DFT results

When the splitting of Co(CO)4* into Co(CO)3* and CO* on the silicon-terminated (111) face of CoSi2 already carrying 5.4 adsorbed cobalt atoms per square nanometer (A = 1.12 nm²) is calculated with harmonic transition-state theory on r²SCAN+rVV10//rev-vdW-DF2 (remark: the same calculation in rev-vdW-DF2 missed its lab check on clean surfaces' barriers; may include the slab's own magnetism; the program warned about an electronic state; no saddle, as the path falls straight to the products; may be too fast, as any rise to the separated fragments isn't counted), the log10 γ at 300 °C, γ = reaction probability per gas-surface collision is 0.0.
We ran harmonic transition-state theory on RPBE//rev-vdW-DF2 on the reaction Ru(PhEt)(chd)* → Ru(cyclo[C(CH2CH2)CHCHCHCHCH])(chd)* + H* on Ru(10-15) precovered with 5.9 O per nm² (1.69 nm² cell, PhEt: ethylbenzene, chd: 1,3-cyclohexadiene) (remark: the layer rearranges into a higher form than its reference, and a lower one may exist; the search may have missed a lower arrangement of the layer; may be too fast, as any rise to the separated fragments isn't counted) and found that its log10 of the reactive sticking coefficient at 300 °C, neglecting site blocking by the layer is -15.0.
When dissociation of adsorbed N2H4 into 2 adsorbed NH2 on Rh(111) at a F precoverage of 11.9 nm⁻² (surface cell area 1.01 nm²) is calculated with harmonic transition-state theory on RPBE//rev-vdW-DF2 (remark: any barrier to entering the layer is left out), the log10 of the reactive sticking coefficient at 300 °C, neglecting site blocking by the layer is -8.3.
We ran harmonic transition-state theory on r²SCAN+rVV10//rev-vdW-DF2 on the reaction Mo(acac)3* → Mo(acac)2* + acac* on Mo(110) precovered with 8.0 CO per nm² (1.75 nm² cell, acac: acetylacetonate) (remark: the same calculation in rev-vdW-DF2 missed its lab check on clean surfaces' barriers; a lower path may have been missed; any barrier to entering the layer is left out; may be too fast, as any rise to the separated fragments isn't counted) and found that its log10 of the reactive sticking coefficient at 300 °C, neglecting site blocking by the layer is 0.0.
We ran harmonic transition-state theory on RPBE//rev-vdW-DF2 on the reaction SiH3N(CH3)2* → SiH2N(CH3)2* + H* on Si-terminated tetragonal WSi2(112) precovered with 6.4 Br per nm² (1.24 nm² cell) (remark: the layer has a lower arrangement that the search missed; the surface itself rearranges; the layer rearranges into a higher form than its reference, and a lower one may exist; DFT didn't follow the whole path; may be too fast, as any rise to the separated fragments isn't counted) and found that its log10 of the reactive sticking coefficient at 300 °C, neglecting site blocking by the layer is -31.0.
When the reaction Ni(iPr-dad)2* → Ni(CH3CH(CH3)NCHCHNC(CH3)CH3)(iPr-dad)* + H* on Ni/Si-terminated NiSi(111) precovered with 3.9 Cl per nm² (1.54 nm² cell, iPr-dad: 1,4-diisopropyl-1,4-diazabutadiene) is calculated with harmonic transition-state theory on optB88-vdW//rev-vdW-DF2 (remark: the same calculation in rev-vdW-DF2 missed its lab check on clean surfaces' barriers; the layer rearranges into a higher form than its reference, and a lower one may exist; the search may have missed a lower arrangement of the layer; any barrier to entering the layer is left out; may be too fast, as any rise to the separated fragments isn't counted), the log10 of the reactive sticking coefficient at 300 °C, neglecting site blocking by the layer is 0.0.
We ran harmonic transition-state theory on RPBE//rev-vdW-DF2 on bond cleavage in CH3CH2I* to yield CH3CHI* and H* on Ir(111) with an acetylacetonate adlayer of 3.1 ligands nm⁻² (1.61 nm² cell, acac: acetylacetonate) (remark: the layer has a lower arrangement that the search missed; the layer rearranges into a higher form than its reference, and a lower one may exist; the search may have missed a lower arrangement of the layer) and found that its log10 of the reactive sticking coefficient at 300 °C, neglecting site blocking by the layer is -34.9.
We ran harmonic transition-state theory on r²SCAN+rVV10//rev-vdW-DF2 on the reaction Pt(CH3)2(CO)2* → Pt(CH3)2(CO)* + CO* on Si-terminated PtSi(011) (axes b < a < c) precovered with 17.7 Pt per nm² (1.58 nm² cell) (remark: the same calculation in rev-vdW-DF2 missed its lab check on clean surfaces' barriers; may be too fast, as any rise to the separated fragments isn't counted) and found that its log10 γ at 300 °C, γ = reaction probability per gas-surface collision is 0.0.
When the reaction Cu(P(CH3)3)(acac)* → Cu(P(CH3)3)* + acac* on Al-terminated θ-CuAl2(001) precovered with 21.9 Cu per nm² (1.83 nm² cell, acac: acetylacetonate) is calculated with harmonic transition-state theory on RPBE//rev-vdW-DF2 (remark: the saddle has no imaginary mode on a rigid slab; the surface itself rearranges; counts from the reactant's rearranged layer; the layer is metastable; may be too fast, as any rise to the separated fragments isn't counted), the log10 γ at 300 °C, γ = reaction probability per gas-surface collision is -5.6.
When the dissociation of adsorbed cyclopentadienylaluminium dichloride into adsorbed AlCpCl and an adsorbed Cl atom on the (110) surface of Al/Ru-terminated RuAl is calculated with harmonic transition-state theory on r²SCAN+rVV10//rev-vdW-DF2 (remark: the same calculation in rev-vdW-DF2 missed its lab check on barriers; the slab's lower magnetic state isn't used), the log10 γ at 300 °C, γ = reaction probability per gas-surface collision is 0.0.
When the reaction Si2Cl6* → SiCl2SiCl3* + Cl* on Si-terminated IrSi(011) (axes b < a < c) precovered with 19.1 Ir per nm² (1.57 nm² cell) is calculated with harmonic transition-state theory on RPBE//rev-vdW-DF2 (remark: the surface itself rearranges; the saddle is mainly another motion than the bond's breaking; may be too fast, as any rise to the separated fragments isn't counted), the log10 γ at 300 °C, γ = reaction probability per gas-surface collision is -14.2.
We ran harmonic transition-state theory on optB88-vdW//rev-vdW-DF2 on SiHCl3(ad) → SiHCl2(ad) + Cl(ad) on Co/Si-terminated CoSi(100) precovered with 20.5 × 10¹⁴ Co atoms/cm² (A = 1.17 nm²) (remark: the same calculation in rev-vdW-DF2 missed its lab check on clean surfaces' barriers; further bonds break past the saddle) and found that its log10 γ at 300 °C, γ = reaction probability per gas-surface collision is -0.2.
When the elementary step Si3H8* → SiH3SiH2SiH2* + H* on the Si termination of Mo3Si(110) at 17.0 nm⁻² O precoverage (A = 1.35 nm²) is calculated with harmonic transition-state theory on rev-vdW-DF2 (remark: this method missed its lab check on clean surfaces' barriers; the layer has a lower arrangement that the search missed; the surface itself rearranges; counts from the reactant's rearranged layer; the top may be too high, as its layer is in a higher form than the reactant's; the search may have missed a lower arrangement of the layer; may include a further rebuilding of the surface; a lower path, on which other bonds change too, may exist), the log10 of the reactive sticking coefficient at 300 °C, neglecting site blocking by the layer is -9.4.
When the reaction Ni(Me-amd)2* → Ni(CH3NC(CH3)NCH2)(Me-amd)* + H* on Al/Ni-terminated NiAl(110) precovered with 7.3 CH3 per nm² (1.64 nm² cell, Me-amd: N,N'-dimethylacetamidinate) is calculated with harmonic transition-state theory on r²SCAN+rVV10//rev-vdW-DF2 (remark: the same calculation in rev-vdW-DF2 missed its lab check on clean surfaces' barriers; the barrier may be far too high, as the path may not begin at the reactant's lowest pose; the surface itself rearranges; the layer rearranges into a higher form than its reference, and a lower one may exist; may be too fast, as any rise to the separated fragments isn't counted), the log10 of the reactive sticking coefficient at 300 °C, neglecting site blocking by the layer is -13.2.
We ran harmonic transition-state theory on RPBE//rev-vdW-DF2 on the reaction Ti(N(CH3)2)2Cl2* → Ti(N(CH3)2)2Cl* + Cl* on Si-terminated C54-TiSi2(111) precovered with 17.6 Ti per nm² (A = 1.36 nm²) (remark: the program warned about an electronic state; may be too fast, as any rise to the separated fragments isn't counted) and found that its log10 γ at 300 °C, γ = reaction probability per gas-surface collision is 0.0.
We ran harmonic transition-state theory on rev-vdW-DF2 on TiF4* ⟶ TiF3* + F* on a 15.0 nm⁻² F-precovered, Al-terminated Al3Ti(110) surface (A = 1.4 nm²) (remark: this method missed its lab check on clean surfaces' barriers; the layer has a lower arrangement that the search missed; the surface itself rearranges; the layer rearranges into a higher form than its reference, and a lower one may exist; may include a further rebuilding of the surface; a lower path, on which other bonds change too, may exist; only an estimate, as no saddle converged; may be too fast, as any rise to the separated fragments isn't counted) and found that its log10 of the reactive sticking coefficient at 300 °C, neglecting site blocking by the layer is -23.6.